Computed values

| Crystal | Space group | System | Method | Remark | Result | measured |
|---|---|---|---|---|---|---|
| La₂Hf₂O₅Se₂ | I4/mmm | - | N12 | - | calculated smallest valence-to-conduction band gap at the same k-point 1.694 eV | - |
| SrAlNbO5 | C2/c | neutral Al vacancy, 32-atom cell, from the pure elements | DFT-PBEsol | doubtful | energy of formation 12.03 eV | - |
| L21 MnPd₂In | - | (110) face, film thickness 6.7 Å | DFT-PBEsol | - | net spin moment 1.08 μB per atom | - |
| trirutile-type NiTa₂O₆ | - | - | DFT-r2SCAN | - | calculated largest gap near EF 2.322 eV; calculated energy gap between occupied and unoccupied states 2.322 eV | - |
| MgHf4InN2 | P-6m2 | - | PET-OMat-S (machine-learned potential) | - | formation energy from the elements -0.97 eV per atom | - |
| TiNi5 | Cmmm | - | SevenNet-0 (machine-learned potential) | - | average volume per atom 11.3 Å3/atom | - |
| InSbSe₄ | P2/m | S_Se center (next to 2 In, 1 Sb and 1 Se), 1 of 16 replaced | rVV10 | - | density of states within about 0.4 eV of the Fermi energy 0.586 states/eV per atom | - |
| 1T'-TaTe₂ | - | La_Ta center (site 1 of 2), 1 of 9 replaced | TM | - | density of states within about 0.4 eV of the Fermi energy 0.518 states/eV per atom | - |
| zinc indium selenide (ZnIn₂Se₄) | P4̄2m | Te_Se center, 1 of 16 replaced | sX-LDA | - | calculated largest gap near EF 1.323 eV; calculated energy gap between occupied and unoccupied states 1.323 eV | undoped ZnIn2Se4 (defect chalcopyrite, I-4): band gap = 1.82 eV (photoelectric) |
| Mg-Au-Ag compound MgAu₅Ag₂ | C2/m | - | DFT-PBEsol | - | density of states within about 0.4 eV of the Fermi energy 0.281 states/eV per atom | - |
| RbCuFCl₂ | I4/mcm | - | r²SCAN+D4 | - | formation energy from the elements -1.67 eV per atom | - |
| barium silver copper antimonide (BaAgCuSb₂) | P4/nmm | (100) face, film thickness 9.4 Å | r²SCAN+D3(BJ) | - | work function φ 3.92 eV | - |